DFT results

Within r2SCAN+rVV10, a surface Mg atom (bonded to 5 O, and to F of the adsorbate; level with the adsorbate-free surface's top heavy atom) beside reacted F2 (split into 2 × F (on Mg)) on clean MgO(100) surface (0.71 nm⁻² coverage) (remark: other products may be lower) is found to have a shortest Mg-O bond distance of 2.01 Å, a largest bonded Mg–O distance of 2.33 Å and a Mg(surface)-F(adsorbate) bond distance of 2.16 Å.